Simulation summary

According to a mean-field microkinetic model on r²SCAN+rVV10//rev-vdW-DF2 (worse than guessing on published processes), the [Cu(iPr-amd)]2-then-Zn(C₂H₅)₂ thermal ALD process for Cu on Cu(111) (doses: 10 Pa for 2 s then 100 Pa for 10 s, with 5 s purges, iPr-amd: N,N'-diisopropylacetamidinate) (remark: this model missed its lab check; the precursor already loosens a ligand as it lands; the model has no sink for the precursor's carbon, so any that stays limits growth; unlimited, CVD-like growth from an endless supply of gas, off the film's composition, with solid Cu5Zn8 favoured; the co-reactant alone keeps depositing its own metal) has a net Cu growth per cycle (100 °C) of 9.4 atoms/nm².